DFT results

monoclinic HfO2, Si-vacancy pair (Si(Hf)–V(O)), O site type: 3 × Hf at mean 2.08 Å, spin polarization 0 μB at q = 0 and 1 μB at q = -1
functional: HSE06
remark: the host also self-traps holes; such energies were too low in their lab check
vertical emission energy for radiative capture of a hole by the defect in charge state -1: 3.37 eV